Simulation summary

Crystal & Space group & Case & Functional & Remark & Distance from the Cl atom to its nearest neighbour, Al (charge +3) [Å] \\
\hline
InAl$_{3}$P$_{4}$ & P$\bar{4}$3m, cubic & Cl interstitial defect, alloy with ordered site occupancies & HSE & the guest may have taken a host atom's site & 2.34 \\